DFT results

* monoclinic O$_2$Zr (space group P2$_1$/c), interstitial As (As$_{i}$) diffusion, q = +5: DFT (r2SCAN) E$_{mig}$ along [1 0 1] 2.65 eV, migration barrier ΔE$_m$ in all three dimensions (upper limit) 2.91 eV
* GaP, Si migration by the interstitial mechanism, zinc-blende, charge 0: hybrid DFT (HSE06) 3D migration barrier 0.94 eV
* Bi$_2$OSe$_2$ (space group P4/nmm), Bi vacancy hopping, ion charge: 3, path: the easiest: HSE06 on a learned potential's paths activation energy for migration 0.74 eV
* Si, Cu migration by the interstitial mechanism, diamond-cubic, charge +1: RPA+ on HSE06's orbitals 3D migration barrier 0.14 eV
* polar orthorhombic HfO$_2$ (space group Pca2$_1$), interstitial He (He$_{i}$) diffusion, q = 0: DFT (r2SCAN) E$_{mig}$ along [0 0 1] 1.42 eV, upper limit of the migration energy within the (0 1 0) plane 1.47 eV, migration barrier ΔE$_m$ in all three dimensions (upper limit) 1.87 eV
* tetragonal O$_3$SrTi, interstitial B (B$_{i}$) diffusion, q = +3: CCSD(T) embedded in RPA+ (remark: this method missed its lab check) 3D migration barrier 1.91 eV
* hexagonal La$_2$O$_3$, O-vacancy-assisted migration of O-site S, q = 0: DFT (r2SCAN) (remark: At the highest saddle the closed shell isn't the lowest electronic state; In r2SCAN a state with 2 unpaired electrons is lower at the lowest form or the saddle, and no path was calculated in it; this method missed its lab check) activation energy for migration in the (0 0 1) plane 2.98 eV
* bulk 2H-Se$_2$W, interstitial H (H$_{i}$) diffusion, q = +1: hybrid DFT (HSE06) (remark: this method missed its lab check) activation energy for migration in the (0 0 1) plane 1.05 eV
* Ir (space group Fm-3m), Co migration by the vacancy mechanism, fcc, on Ir's site, paired with a vacancy of Ir: DFT (r2SCAN) 3D migration barrier 2.22 eV, energy at the top of the highest solute-atom jump 1.12 eV, diffusion activation energy Q 3.99 eV, energy of vacancy formation 1.58 eV, E$_b$(sol–vac) (attraction positive) -0.20 eV
* wurtzite GaN, interstitial W (W$_{i}$) diffusion, q = +2, unpaired electrons: 2: hybrid DFT (HSE06) (remark: this method missed its lab check) activation energy for migration in the (0 0 1) plane 1.10 eV
* bulk 2H-MoS$_2$ (space group P6$_3$/mmc), S-vacancy-assisted migration of S-site O, q = 0: DFT (r2SCAN) (remark: At the highest saddle the closed shell isn't the lowest electronic state; If the spin changes on the way, to 2 unpaired electrons, the barrier in r2SCAN could be as low as 2.74 eV; If the spin changes on the way, to 2 unpaired electrons, the barrier in HSE06 could be as low as 2.54 eV) (0 0 1) in-plane migration barrier 2.96 eV, energy at the top of the highest solute-atom jump 2.96 eV, migration barrier ΔE$_m$ in all three dimensions (upper limit) 5.79 eV
* TiO2, N migration by the interstitial mechanism, anatase, charge +3: RPA+ on HSE06's orbitals (remark: this method missed its lab check) 3D migration barrier 1.70 eV
* AgB$_4$FO$_6$ (space group C2), Ag vacancy hopping, ion charge: 1, path: the easiest: r2SCAN on a learned potential's paths activation energy for migration 0.71 eV
* ZrRhP (space group Pnma), P migration by the interstitial mechanism, path: the easiest: r2SCAN on a learned potential's paths activation energy for migration 1.64 eV
* wurtzite OZn (space group P6$_3$mc), Zn-vacancy-assisted migration of Zn-site In, q = -1: DFT (r2SCAN) (0 0 1) in-plane migration barrier 1.16 eV, energy at the top of the highest solute-atom jump 0.65 eV, migration barrier ΔE$_m$ in all three dimensions (upper limit) 1.21 eV
* SiC, Ga migration by the vacancy mechanism, 3C, on Si's site, paired with a vacancy of Si, charge -2, unpaired electrons: 3: RPA+ on HSE06's orbitals (remark: The lowest form has the vacancy as far from the guest as the definition allows, so they may repel, and be kept together only by the definition; If the spin changes on the way, to 1 unpaired electrons, the barrier in r2SCAN could be as low as 3.69 eV; If the spin changes on the way, to 1 unpaired electrons, the barrier in HSE06 could be as low as 3.60 eV; HSE06's gap at that k-point is only 0.49 eV in one structure, and the RPA is unsure at small gaps; The program warned of lost_moment; this method missed its lab check) 3D migration barrier 3.86 eV